Ir(111), with a quarter layer of O in fcc hollows (2×2), surface Ir atom (bonded to 9 Ir, and to 2 C of the adsorbate; 1.0 Å below the adsorbate-free surface's top heavy atom) beside intact adsorbed pyrrole, coverage 0.98 per nm² by RPBE ΔSCF on r²SCAN+rVV10 geometries (remark: its lab check passed, but had no case like this; a bond of the surface opens) => binding energy of the Ir 4f7/2 photoemission line (zero at the Fermi level, calibrated using one measured line) 60.53 eV, Ir 4f7/2 chemical shift referenced to the substrate's own Ir 4f7/2 line -0.28 eV